Computed values

Task: estimate the PBEsol on HSE06 geometries result for a vanadium-on-Mg substitution in B1 MgO (charge +1, spin 1, about D4h symmetry, nucleus: Mg with 6 O at 2.08 to 2.13 Å, 3.0 Å from the atom with the most spin, mean of 8 alike) (remark: the isotropic part lacks core polarization).
Answer: ²⁵Mg Fermi contact term a_iso -0.73 MHz and axial component b of the ²⁵Mg hyperfine tensor (A∥ = A_iso + 2b) -0.18 MHz